Task: estimate the DFT-r2SCAN result for the (111) face of laurite (RuS₂) (terminated by 3 S over S).
Answer: surface relaxation Δz of the outer S atoms (relative to the slab center, outward positive) -0.23 Å